First-principles data

(110)-oriented monoclinic Fe₄GaZn surface (space group C2/m, no. 12), 3.5 Å thick film / BEEF-vdW / density of states within about 0.2 eV of the Fermi level: 1.089 states/eV per atom / spin polarisation near the Fermi level: -62.14 % / largest spin moment on one atom: 2.656 μB
Ag8Sb (space group I4/mmm), (100) surface, 4.3 Å film / PBEsol / density of states within about 0.2 eV of the Fermi level: 0.372 states/eV per atom